Crystal & Symmetry & Theory & Volume [Å³ per atom] \\
\hline
La2Mn2ThP2O4 & I4/mmm & HSE06 & 17.4 \\